First-principles data

According to r²SCAN+U, Yb2SnH2 (I4/mmm) has a divalent-to-trivalent valence transition energy of 0.46 eV per ion and a relative volume decrease for the 2+ → 3+ valence transition of 13.7 %.
At the r²SCAN+U level, YbZnAlH (P4/nmm) shows a divalent-to-trivalent valence transition energy of 0.03 eV per ion and a relative volume decrease for the 2+ → 3+ valence transition of 9.2 %.